DFT results

compound; case; functional; remark; log10 of the forward rate constant in s⁻¹ (200 °C); log10 of the forward rate constant in s⁻¹ (300 °C); log10 of the forward rate constant in s⁻¹ (400 °C)
Ru(dmpd)2(ads) → Ru(CH3C(CH)CHC(CH2)CH3)(dmpd)(ads) + H(ads) on Ru(0001) bearing 3.8 NH per square nanometre; 1.59 nm² cell, dmpd: 2,4-dimethylpentadienyl; harmonic transition-state theory on optB88-vdW//rev-vdW-DF2; "the same calculation in rev-vdW-DF2 missed its lab check on clean surfaces' barriers; may be too fast, as any rise to the separated fragments isn't counted"; 12.6; 12.8; 13.0